Computed values

| Compound | System | Method | Remark | Nitridation energy of the stoichiometric interface (relative to N<sub>2</sub> at 0 K, uncorrected) [eV per N added] |
|---|---|---|---|---|
| shorted MFM stack of RuAl(110)/o-Hf<sub>0.5</sub>Zr<sub>0.5</sub>O<sub>2</sub>(001) (Pca21)/RuAl(110) | 8 cation planes thick, ordered alloy, CsCl-type RuAl strained to the film, abrupt single-domain model, polarization referenced to cubic fluorite, 1/2 N added per outermost cation at the top interface, P pointing away from the top interface | spin-polarized r2SCAN+rVV10 on geometries relaxed without spin | not checked against measurements; includes any change in the interface's reconstruction | -1.01 |